We ran r²SCAN on Li4Pd3Sc (P4mm) and found that its net magnetic moment μ is 0.00 Bohr magnetons per atom.